Calculated properties

formula; space group; system; method; mean atomic volume [Å^3/atom]
FeCo₂Pt intermetallic; Pmm2; uniaxial strain ε = +2.4% along [010]; EAM (force field); 12